DFT results

According to r²SCAN-D4//rev-vdW-DF2, solid Ir(C6H8)(C5H4Me) (C6H8 has SMILES C1=CCCC=C1) (crystal of discrete molecules packed in P21/c, 4 f.u. in the primitive cell) (remark: the same calculation in rev-vdW-DF2 missed its lab check on differences between like compounds; melting and decomposition are ignored; this method overstates metal-organics' vapor pressures, on average over tenfold) has a log₁₀(P$_{sat}$/Pa) at 25 °C of 0.8, a log₁₀(P$_{sat}$/Pa) at 75 °C of 3.0, a log₁₀(P$_{sat}$/Pa) at 125 °C of 4.7 and a sublimation temperature at 1 Torr vapor pressure of 327 K. At the rev-vdW-DF2 level, the elementary step AlH(CH$_{3}$)Cl* + * → AlH(CH$_{3}$)* + Cl* on RuAl(100) with Al termination shows an Al–Cl distance in the transition state, breaking bond of 3.52 angstrom, a TS imaginary mode frequency with a frozen slab (absolute value) of 28 cm-1, a transition-state net Bader charge of the adsorbate of -0.53 e and a ZPE difference between transition state and initial state of -0.02 eV. According to HSE06-D3(BJ)//r²SCAN+rVV10, the etch step (*O)TiF3 + HF(g) → *OH + TiF4(g) (HF breaking the last Ti-O back bond; once the site has reacted with 2 HF; Ti in place of the reacting Si atom; the site also has a dative bond to *OH) on α-cristobalite SiO$_{2}$ cut along the (101) plane and hydroxylated to 4.9 Q³ Si–OH groups per nm² (1.63 nm² supercell) (remark: r2SCAN+rVV10 missed its lab check on barriers; a better way to the gas may need less; a higher saddle may lie on the way) has an effective barrier (largest energy rise from an earlier to a later state along the pathway, including desorption) of 1.04 eV. According to r²SCAN+rVV10, a free-standing (-111) film of 5 cation layers cut from monoclinic (P21/c) Hf0.5Zr0.5O2 (Hf and Zr in alternate planes, with 1 H2O taken up on each face per 44 Å² cell) (remark: not checked against measurements; sensitive to the arrangement of H) has an effective coordination number in cation layer 1, counted from the surface with the higher vacuum level of 6.2, an effective coordination number in cation layer 2, counted from the surface with the higher vacuum level of 6.8, an effective coordination number in cation layer 3, counted from the surface with the higher vacuum level of 6.7, an effective coordination number in cation layer 4, counted from the surface with the higher vacuum level of 6.8 and an effective coordination number in cation layer 5, counted from the surface with the higher vacuum level of 6.5. At the LAK on r²SCAN geometries level, a Ga atom (neighbours O at 1.87, 1.93, 1.97 and 2.01 Å; nearest metal Ga at 2.96 Å; 1.94 Å from the defect) with the most spin in its sphere at an O vacancy (charge +1; the missing O was bonded to 3 Ga; nearest metals Ga at 1.9 Å, Ga at 2.1 Å, Ga at 2.2 Å, Zn at 2.9 Å and Ga at 3.0 Å) in amorphous gallium-zinc oxide (5:1 Ga:Zn) (remark: not checked against measurements; a learned potential made the glass; it may ionize in a larger cell; the isotropic part lacks core polarization; this form is never the stable one in HSE06) shows an A$_{iso}$(⁶⁹Ga) of 1889 MHz, a smallest-magnitude ⁶⁹Ga A-tensor principal value of 1848 MHz, an intermediate-magnitude principal component of the gallium-69 hyperfine interaction of 1851 MHz and a ⁶⁹Ga hyperfine coupling A$_{zz}$ (largest-magnitude principal value) of 1968 MHz. According to HSE06 hybrid DFT, copper on the hafnium site in monoclinic HfO$_{2}$ (P2$_{1}$/c) (charge 0, spin 1/2, about C1 symmetry, nucleus: Cu with 4 O at 1.81 to 1.89 Å, part of the defect, 3.06 Å from the atom with the most spin) (remark: transition-metal guests' couplings missed their lab check; a lower, rearranged state exists) has a ⁶³Cu principal hyperfine coupling constant (smallest in magnitude) of -0.32 MHz, a middle-magnitude principal ⁶³Cu HFCC of -7.13 MHz, a largest-magnitude principal value of the ⁶³Cu hyperfine tensor of -7.92 MHz and a ⁶³Cu Fermi contact term due to core polarisation of 0.31 MHz. At the HSE06 hybrid DFT level, migration of the nitrogen interstitial in GaP (path: the lowest for long-range travel, charge -1) (remark: not checked against measurements) shows a barrier height for migration of 2.07 eV, a migration volume ΔV$_{m}$ = ∂E$_{m}$/∂P of 1.0 Å^3, a lowest slope of migration energy vs. tensile biaxial strain in the (001) plane among hop orientations of -27 meV/%, a biaxial strain sensitivity of the activation energy for migration, (001) plane, tension positive, signed maximum over orientations of 35 meV/%, a min. dE_m/dε over orientations (uniaxial stress ∥ [110], tensile ε > 0) of -21 meV/% and a highest change in migration barrier per unit tensile strain over all orientations, uniaxial stress along [110] of 55 meV/%. At the DFT (PBEsol) level, a 3-atom Rh cluster on graphene (unreacted with the surface) (remark: the same calculation in r2SCAN+rVV10 missed its lab check) shows an energy of the heaped or upright form less the flat-lying form of 0.43 eV.